DFT results

According to r²SCAN, La2 Mg1 O6 Sn1 [R-3, no. 148] has a volume of 12.9 Å³/atom.
At the PET-OMat-S+D3(BJ) (machine-learned potential) level, ordered Al0.4Ga0.6As [Imm2, no. 44] shows a volume of 22.9 Å³/atom.
At the LDA+U level, O6 Sn1 Sr2 Zr1 [Fm-3m, no. 225] shows an electron effective mass of 0.37 m_e.
At the TASK level, Mn1 Na2 Se4 Sn1 [I-4, no. 82] shows a largest spin moment on one atom of 4.465 μB and a median energy of the optical transitions of 6.506 eV.
At the r²SCAN+D3(BJ) level, As8 Te3 [R-3m, no. 166] (pressurized to 2 GPa) shows a volume of 23.0 Å³/atom.
At the MACE-MPA-0 (machine-learned potential) level, Ag1 Co1 In1 Mg1 [P-42m, no. 111] shows a bulk modulus of 84 GPa.
According to GGA-PBEsol, Al1 O8 Rb1 Se2 [P-3m1, no. 164] has a volume of 16.1 Å³/atom.
At the r²SCAN level, Ag1 Au1 Ba2 In1 [Imm2, no. 44] shows a volume of 31.1 Å³/atom.
According to HSE, Fe1 Ga1 N1 Ni2 [P4/mmm, no. 123] has a lowest optical phonon at the zone centre (negative if imaginary) of 20.11 cm⁻¹.
At the HSE03 level, C2 In12 N1 P3 [P1, no. 1] (biaxially strained by +2.4% in the (001) plane, cell otherwise fixed) shows a density of states within about 0.4 eV of the Fermi level of 0.240 states/eV per atom.
According to r²SCAN+rVV10, SrScAg2Ga2 [P-3m1] has a density of states within about 0.2 eV of the Fermi level of 0.461 states/eV per atom.
At the GGA-PBEsol level, H6VO3F3 [R3m] (at 6 GPa) shows a volume of 7.9 Å³/atom.
According to r²SCAN+D3(BJ), YZnSn [P63/mmc] (+1% biaxial strain in the (0001) plane) (remark: doubtful) has an energy relative to the unstrained cell of 1.943 meV/atom.
According to PET-OMat-S (machine-learned potential), C1 Co1 Fe1 Si2 Y2 [Cm, no. 8] has a formation energy of -0.73 eV/atom.
According to r²SCAN, C [Ia-3] has an energy relative to the C2/m structure of 550.6 meV/atom.
According to HSE, Co2 Fe1 Pb1 [Fm-3m, no. 225] has an elastic constant C44 of 63.44 GPa, a largest spin moment on one atom of 3.361 μB, a Poisson's ratio (Hill average) of 0.282, a longitudinal speed of sound in a polycrystal of 4.013 km/s, a transverse speed of sound in a polycrystal of 2.212 km/s and an elastic Debye temperature of 301.5 K.
At the HLE17 level, As4 Hf1 Pt4 Zr2 [I-42m, no. 121] shows a hole mass (harmonic mean over directions) of 0.367 m_e.
According to HSE, ordered Hf0.2Zr0.8Zn [P4/mmm, no. 123] (-1.6% [100] uniaxial strain) has a volume of 18.3 Å³/atom.
At the HSE level, Al5 As4 In1 P2 [P3m1, no. 156] shows a computed band gap of 2.27 eV.
At the MEAM (force field) level, Pd7Al [I4/mmm] (+1.6% biaxial strain in the (001) plane) shows an energy relative to the unstrained cell of 5.210 meV/atom and a mean in-plane stress, positive in tension of 3.900 GPa.
According to AM05, Ag2 Ba1 Ga3 [P6/mmm, no. 191] (remark: doubtful: it includes the strain energy of another functional's geometry) has a formation energy of -0.29 eV/atom.
According to DFT-LDA, Cs2 Ir1 K1 O6 [Fm-3m, no. 225] has a Poisson's ratio (Hill average) of 0.294, a longitudinal speed of sound in a polycrystal of 3.967 km/s, a transverse speed of sound in a polycrystal of 2.143 km/s and an elastic Debye temperature of 279.3 K.
At the HSE level, Al1 Au1 Se4 Sn1 [I-4, no. 82] shows a density of 5.779 g/cm³, a mean distance to the nearest neighbour of 2.460 Å, a lattice constant a of 5.897 Å, a lattice constant c of 10.88 Å and a mean distance from the Sn site to its 4 nearest neighbours of 2.555 Å.
At the HSE level, Ge4 P4 Ru1 [P1, no. 1] shows a lattice constant a of 5.064 Å, a lattice constant b of 5.758 Å, a lattice constant c of 6.320 Å, a density of 5.297 g/cm³, a mean distance to the nearest neighbour of 2.335 Å and a shortest distance from P to its first shell of neighbours of 2.294 Å.